Calculated properties

[r²SCAN] GeS2 (Pa-3) (remark: doubtful: it includes the strain energy of another functional's geometry): energy relative to the P42/nmc structure = 419.8 meV/atom
[PBEsol] AgCuAl (Imm2), at 3 GPa: theoretical band gap = 0.00 eV
[HSE06@PBE] K3TeF (Pm-3m), +2.4% biaxial strain parallel to (001), zero out-of-plane strain: theoretical band gap = 3.11 eV
[PBEsol] SiGe3O8 (C2), uniaxial strain ε = +3% along [100]: lattice constant a = 7.278 Å, lattice constant b = 7.015 Å, lattice constant c = 7.066 Å, density = 3.442 g/cm³, mean distance to the nearest neighbour = 1.700 Å, shortest distance from O to its first shell of neighbours = 1.628 Å